Computed values

Compound  System  Method  Result
the fifth intermediate in the aqueous cleavage of the Si-N bond of Si(NHSiH3)(NH2)2-NHSiH3 (a cluster model of silicon nitride) by water  3 further explicit waters, in pure water, associative path; at this point: adduct  ωB97M-V/SMD//B3LYP-D4  Si–N(leaving group) Wiberg bond index 0.34; central Si atomic charge (IAO) 1.72 e; partial charge on the leaving nitrogen from intrinsic atomic orbital analysis -0.94 e; WBI of the newly formed Si–O bond 0.88
the second intermediate in the aqueous cleavage of the Si-N bond of Si(NH2)F2-NHSiH3 (a cluster model of silicon nitride) by OH⁻ with N(CH3)4⁺  3 further explicit waters, etchant at 1 mol/L, its parts already together, associative path; at this point: adduct  ωB97M-V/SMD//B3LYP-D4  Si–N(leaving group) Wiberg bond index 0.39; central Si atomic charge (IAO) 1.89 e; partial charge on the leaving nitrogen from intrinsic atomic orbital analysis -0.96 e; WBI of the newly formed Si–O bond 0.77
first transition state in the aqueous cleavage of the Si-N bond of Si(OSiH3)(NH2)2-NHSiH3 (a cluster model of silicon oxynitride) by H3PO4 with H3O⁺  3 further explicit waters, etchant at 1 mol/L, its parts already together, associative path; at this point: Si-O forms  ωB97M-V/SMD//B3LYP-D4  Si–N(leaving group) Wiberg bond index 0.90; central Si atomic charge (IAO) 1.85 e; partial charge on the leaving nitrogen from intrinsic atomic orbital analysis -1.17 e; WBI(Si–O, forming) 0.12
initial intermediate in the rupture of the Si-N bond of SiF₃-NHSi(NH₂)₃, a molecular model of silicon nitride, by the HF₂⁻ anion in water  3 further explicit waters, etchant at 1 mol/L, associative path; at this point: adduct  ωB97M-V/SMD//B3LYP-D4  Si–N(leaving group) Wiberg bond index 0.76; central Si atomic charge (IAO) 2.00 e; partial charge on the leaving nitrogen from intrinsic atomic orbital analysis -1.20 e
intermediate 2 for H₃PO₄/H₃O⁺ cleavage of the Si–N bond of Si(NH₂)₂(OH)–N(SiH₃)₂, a cluster model of silicon nitride, in water  3 further explicit waters, etchant at 1 mol/L, its parts already together, associative path; at this point: adduct  ωB97M-V/SMD//B3LYP-D4  Si–N(leaving group) Wiberg bond index 0.71; central Si atomic charge (IAO) 1.79 e; partial charge on the leaving nitrogen from intrinsic atomic orbital analysis -1.34 e
first transition state for breaking the Si-N bond of the cluster SiF₃-NHSiF₃ (modelling silicon nitride) by acid hydrolysis with H₃O⁺ in water  3 further explicit waters, etchant at 1 mol/L, associative path; at this point: Si-O forms  ωB97M-V/SMD//B3LYP-D4  Si–N(leaving group) Wiberg bond index 0.78; central Si atomic charge (IAO) 2.04 e; partial charge on the leaving nitrogen from intrinsic atomic orbital analysis -1.23 e; WBI(Si–O, forming) 0.21
third intermediate in the aqueous cleavage of the Si-N bond of Si(NHSiH3)(NH2)2-NH2 (a cluster model of silicon nitride) by two HF  3 further explicit waters, etchant at 1 mol/L, its parts already together, associative path; at this point: adduct  ωB97M-V/SMD//B3LYP-D4  Si–N(leaving group) Wiberg bond index 0.86; central Si atomic charge (IAO) 1.78 e; partial charge on the leaving nitrogen from intrinsic atomic orbital analysis -1.03 e; WBI of the newly formed Si–F bond 0.48
third transition state in the aqueous cleavage of the Si-N bond of Si(NHSiH3)(NH2)2-NHSiH3 (a cluster model of silicon nitride) by OH⁻ with N(CH3)4⁺  3 further explicit waters, etchant at 1 mol/L, its parts already together, associative path; at this point: Si-N breaks  ωB97M-V/SMD//B3LYP-D4  Si–N(leaving group) Wiberg bond index 0.21; central Si atomic charge (IAO) 1.74 e; partial charge on the leaving nitrogen from intrinsic atomic orbital analysis -0.98 e
third intermediate in the aqueous cleavage of the Si-N bond of Si(NH2)(OH)2-NHSiH3 (a cluster model of silicon nitride) by HF with H3PO4  3 further explicit waters, etchant at 1 mol/L, its parts already together, associative path; at this point: adduct  ωB97M-V/SMD//B3LYP-D4  Si–N(leaving group) Wiberg bond index 0.44; central Si atomic charge (IAO) 1.83 e; partial charge on the leaving nitrogen from intrinsic atomic orbital analysis -0.93 e; WBI of the newly formed Si–F bond 0.51
first transition state (TS1) for breaking the Si-N bond of the Si3N4 model cluster Si(NH₂)₃-NH₂ with HF₂⁻(aq)  1 further explicit water, etchant at 1 mol/L, associative path; at this point: Si-F forms  ωB97M-V/SMD//B3LYP-D4  Si–N(leaving group) Wiberg bond index 0.53; central Si atomic charge (IAO) 1.76 e; partial charge on the leaving nitrogen from intrinsic atomic orbital analysis -0.81 e; WBI(Si–F, forming) 0.15
first transition state along the H₃PO₄-mediated Si–N hydrolysis pathway of an aqueous SiF₃-NHSi(OH)₃ cluster representing Si3N4  3 further explicit waters, etchant at 1 mol/L, associative path; at this point: Si-O forms  ωB97M-V/SMD//B3LYP-D4  Si–N(leaving group) Wiberg bond index 0.83; central Si atomic charge (IAO) 2.01 e; partial charge on the leaving nitrogen from intrinsic atomic orbital analysis -1.22 e; WBI(Si–O, forming) 0.21
first transition state encountered when aqueous F⁻ breaks the Si-N bond of SiF₃-N(CH₃)₂ (a cluster representing SiCN)  3 further explicit waters, etchant at 1 mol/L, associative path; at this point: Si-F forms  ωB97M-V/SMD//B3LYP-D4  Si–N(leaving group) Wiberg bond index 0.84; central Si atomic charge (IAO) 2.03 e; partial charge on the leaving nitrogen from intrinsic atomic orbital analysis -0.73 e; WBI(Si–F, forming) 0.08
first transition state (TS1) for breaking the Si-N bond of the Si3N4 model cluster Si(OH)₂F-NHSiH₃ with H₂PO₄⁻(aq)  3 further explicit waters, etchant at 1 mol/L, associative path; at this point: Si-O forms  ωB97M-V/SMD//B3LYP-D4  Si–N(leaving group) Wiberg bond index 0.78; central Si atomic charge (IAO) 1.90 e; partial charge on the leaving nitrogen from intrinsic atomic orbital analysis -1.20 e; WBI(Si–O, forming) 0.20
the first intermediate in the aqueous cleavage of the Si-N bond of Si(CH3)(OH)2-NHSiH3 (a cluster model of SiCN) by HF2⁻ with NH4⁺  3 further explicit waters, etchant at 1 mol/L, its parts already together, associative path; at this point: adduct  ωB97M-V/SMD//B3LYP-D4  Si–N(leaving group) Wiberg bond index 0.76; central Si atomic charge (IAO) 1.77 e; partial charge on the leaving nitrogen from intrinsic atomic orbital analysis -1.18 e; WBI of the newly formed Si–F bond 0.40